| crystal | system | functional | remark | initial-state average ICOHP of the back bonds to O left unbroken, for surface Hf that gains 1 added Cl neighbours [eV] | mean ICOHP of the intact Hf–O back bonds after modification, for surface Hf bonded to 1 added Cl [eV] |
|---|---|---|---|---|---|
| restructured clean m-HfO2(001) after substituting 2 Cl for each of 0.9 O atoms per nm² | 1.05 nm² surface cell | r²SCAN+rVV10 | from a provisional projection | -5.12 | -5.28 |